First-principles data

According to B3LYP-D4/C-PCM with no outer waters, [Au(C2H3O2)2(H2O)2]+ in aqueous media (square planar, singlet, ligand bound by 2 carboxyl O; ligand, in any protonation state: acetate) has a r(Au–O_carboxyl) of 1.997 Å and an Au–OH2 bond length of 2.032 Å.